DFT results

compound & case & method & remark & result \\
\hline
a-Al2O3 slab with 7.2 surface OH per nm² & reaction O-H* + AsH3 → O-AsH2* + H2, 1.11 nm² slab cell, gas phase at 10 Pa & transition-state theory on rev-vdW-DF2//r²SCAN+rVV10 & this method missed its lab check on sticking probabilities; a lower path may exist; a product has no bond to the surface, and might desorb; includes a surface proton's move; one patch of a glass that a learned potential made; the slab has a lower form & log10 of the net turnover frequency in s⁻¹ at 150 °C, neglecting competing reactions -16.5; log10 of the net turnover frequency in s⁻¹ at 250 °C, neglecting competing reactions -13.3; log10 of the net turnover frequency in s⁻¹ at 350 °C, neglecting competing reactions -11.1; log10 of the net turnover frequency in s⁻¹ at 450 °C, neglecting competing reactions -9.5 \\
gaseous BiO & name: bismuth monoxide & ωB97X-D3(BJ) & - & distance between the bismuth and oxygen atoms 1.887 Å \\